DFT results

Task: estimate the r2SCAN+rVV10 result for ZrO2:Si,Ce (3.12 and 3.12 cat%, respectively) in the monoclinic P21/c phase (fully relaxed, single Zr30SiCeO64 SQS).
Answer: effective coordination number of oxygen 3.2 and average bond distance of O to its bonded neighbors 2.113 angstrom